8H-silicon carbide, P_C (site 2 of 4), with 12.5% phosphorus; hybrid DFT (HSE06) (remark: doubtful); total spin moment m_s of the cell: 0.040 μ_B; highest spin moment of any atom: 0.002 μ_B
Li2BiNbO6 (R-3), Sn_Nb, 1 out of 4; DFT (PBE); total spin moment m_s of the cell: 1 μ_B; highest spin moment of any atom: 0.087 μ_B
anatase-type tin dioxide (I41/amd), P_O, 1 out of 20; DFT (PBEsol); total spin moment m_s of the cell: 1 μ_B; highest spin moment of any atom: 0.436 μ_B
Sc9Al6C2N13 (Cm), well-separated dopants; mBJ; total spin moment m_s of the cell: 2 μ_B; highest spin moment of any atom: 0.391 μ_B
TiSiC2 (P3m1), In substituting for Ti (site 2 of 3), 1 in 9; DFT (PBE) (remark: doubtful); total spin moment m_s of the cell: 0.002 μ_B; highest spin moment of any atom: 0.000 μ_B
MgCd3S4 (R3m), Au_Mg, 1 out of 4; DFT (PBE) (remark: doubtful: the moment doesn't fit the electron count, so bands are partly filled on this k-mesh); total spin moment m_s of the cell: 0.815 μ_B; highest spin moment of any atom: 0.235 μ_B
chromium(II) fluoride (P21/c), Sb_Cr, -1.2% biaxial strain in the (100) plane, 1/12 doping; DFT (PBEsol); total spin moment m_s of the cell: 43 μ_B; highest spin moment of any atom: 3.023 μ_B
K2ClBr (R-3m), Se_Cl, 1 out of 7; DFT (PBEsol); total spin moment m_s of the cell: 0.998 μ_B; highest spin moment of any atom: 0.493 μ_B
GaAl3O6 (R3), Ge_Ga, 1 out of 4; DFT (PBEsol); total spin moment m_s of the cell: 0.997 μ_B; highest spin moment of any atom: 0.204 μ_B
In3GaN3As (P3m1), neutral N vacancy (next to 4 In), 32-atom cell; DFT (PBEsol) (remark: doubtful: the moment doesn't fit the electron count, so bands are partly filled on this k-mesh); total spin moment m_s of the cell: 0.543 μ_B; highest spin moment of any atom: 0.056 μ_B
Li6SbAs (R-3m), neutral Vac_Li (next to 1 As, 4 Li and 3 Sb), calculated in a cell of 32 atoms; DFT-LDA (remark: doubtful); total spin moment m_s of the cell: 0.003 μ_B; highest spin moment of any atom: 0.000 μ_B
scandium tantalate (Cmmm), neutral Sc_Ta, calculated in a cell of 24 atoms; DFT (PBE) (remark: doubtful: the moment doesn't fit the electron count, so bands are partly filled on this k-mesh); total spin moment m_s of the cell: 0.884 μ_B; highest spin moment of any atom: 0.143 μ_B
tantalum pentoxide (Pbam), Zr_Ta, 1 out of 8; PBEsol+U; total spin moment m_s of the cell: 1.004 μ_B; highest spin moment of any atom: 0.124 μ_B
MoSSe (P-6m2), neutral Vac_Mo (next to 6 S), calculated in a cell of 24 atoms; r2SCAN+rVV10 (remark: doubtful: the moment doesn't fit the electron count, so bands are partly filled on this k-mesh); total spin moment m_s of the cell: 2.715 μ_B; highest spin moment of any atom: 0.226 μ_B
Al3As2Sb (I-4m2), neutral Al_Sb, calculated in a cell of 30 atoms; DFT-LDA; total spin moment m_s of the cell: 1.993 μ_B; highest spin moment of any atom: 0.603 μ_B
silica (P1), Ga_Si (site 1 of 4), 1 out of 8; DFT (PBEsol); total spin moment m_s of the cell: 1 μ_B; highest spin moment of any atom: 0.212 μ_B